First-principles data

When Sc₄Se₃S₂ (0001) (R-3m) is calculated with r²SCAN+rVV10, the E_surf is 0.15 J/m². We ran full matrix elements in PBEsol, on HSE06's bands on ZnPtS₂ (P4₂/mmc) (carriers: both) and found that its μ_e from full e–ph matrix elements is 270 cm²/(V s).